Simulation summary

According to DFT-HSE06, an O vacancy near the o-Hf₀.₅Zr₀.₅O₂(100)/a-SiO₂ interface (d = 3.0 Å from interface 1 into the orthorhombic Hf₀.₅Zr₀.₅O₂ layer, nearest neighbours 2 Hf, 2 Zr) (remark: one site in one model; a nearby site is lower; a lower state of another sort isn't counted; this method missed its lab check; includes rebonding) has a vertical level above valence band of orthorhombic Hf0.5Zr0.5O2 (charge +2 to +1) of 5.23 eV, a reorganization energy in the final charge state, q = +2 → +1 of 1.17 eV, a vertical level above valence band of orthorhombic Hf0.5Zr0.5O2 (charge +1 to +2) of 2.66 eV, a reorganization energy in the final charge state, q = +1 → +2 of 1.40 eV and a configuration coordinate displacement ΔQ for the +2/+1 transition of 6.8 amu^½ Å.
At the DFT-HSE06 level, an O vacancy near the o-Hf₀.₅Zr₀.₅O₂(100)/a-Al₂O₃ interface (distance to interface 1 = 0.0 Å, in a-Al₂O₃, nearest neighbors 2 × Al, 1 × Hf, 1 × Zr) (remark: one site in one model; the glass itself may hold the carrier; this method missed its lab check) shows a vertical level above valence band of orthorhombic Hf0.5Zr0.5O2 (charge -1 to 0) of 4.23 eV, a reorganization energy in the final charge state, q = -1 → 0 of 1.06 eV and a configuration coordinate displacement ΔQ for the 0/-1 transition of 2.9 amu^½ Å.